{"compound": "EuSc2O4I", "space_group": "P4/mmm", "method": "GGA-PBEsol", "calculated electronic band gap [eV]": 0.00}
{"compound": "Ba4BiAsO8", "space_group": "Cmmm", "method": "HISS+SOC", "volume per atom [Å^3/atom]": 16.4}